Computed values

* ZrIn₂Cl₆ (space group #12), (001) surface plane, film thickness 22.9 Å: r²SCAN VBM depth below vacuum 6.88 eV
* Y6BSe3S2 (space group C2/m), (010) surface, 17.6 Å film: MACE-MPA-0 (machine-learned potential) surface energy per unit area 0.82 J m-2
* NiPdP, (100) thin film, around 14 Å in thickness, indices relative to the ordered structure's axes, outermost Ni exchanged for Pt: GGA-PBEsol average DOS within approximately ±0.2 eV of the Fermi level 0.414 states/eV per atom
* Ni₅Fe (space group #123): EAM (force field) (remark: without LO-TO splitting) highest phonon wavenumber at q = 0 (without LO–TO splitting) 448 cm⁻¹
* Ni2AgIn (space group P-3m1), Sn substituting for In (6-fold site), 1 in 9: HSE average DOS within approximately ±0.4 eV of the Fermi level 0.407 states/eV per atom
* Fe5Si (space group Cmmm), (010) surface, 11.8 Å film: PBEsol+DMFT largest local d moment surviving at long times in the paramagnet 2.242 Bohr magnetons, largest instantaneous d-shell moment m_inst 2.579 Bohr magnetons
* GaIn₃Cu₂ (space group #115), Sn replacing In (Sn_{In}) (site 2 of 3), substituted fraction x = 1/12: HSE substitution energy 0.04 eV
* Zn₄YMg (space group #191), neutral vacancy on the Y sublattice (V_{Y}), 36-atom cell, chemical potentials of the pure elements: r²SCAN E_f 3.49 eV
* PdRb₂I₆ (space group #87), neutral vacancy on the I sublattice (V_{I}) (5-fold site), 36 atoms/cell: HSE net magnetic moment of the simulation cell (spin only) 1 Bohr magnetons, largest on-site spin moment 0.346 Bohr magnetons
* BaCu2Sb2Se6 (space group P-1): HSE calculated maximum gap around the Fermi energy 1.089 eV, calculated highest occupied to lowest unoccupied eigenvalue gap 1.089 eV
* Mn3B2 (space group P4/mbm), (101) surface, 5.1 Å film: r²SCAN total magnetic moment per atom 1.24 μ_B/atom
* Mo₂Ta₂Se₅Te₃ (space group #156), neutral Ta antisite on the Mo site (Ta_{Mo}) (next to 6 Se), 36-atom cell, chemical potentials of the pure elements: GGA-PBEsol (remark: doubtful: it includes the strain energy of another functional's geometry) E_f -0.69 eV